## gaseous BiCl, name: bismuth monochloride
binary-encounter-Bethe (BEB) theory on G0W0 levels//ωB97X-D3(BJ) results
remark: not checked against measurements
total electron-impact ionization cross section at 70 eV: 8.74 Å²
total electron-impact ionization cross section at 100 eV: 7.98 Å²
total electron-impact ionization cross section at 200 eV: 5.78 Å²
total electron-impact ionization cross section at 500 eV: 3.16 Å²
total electron-impact ionization cross section at 1000 eV: 1.86 Å²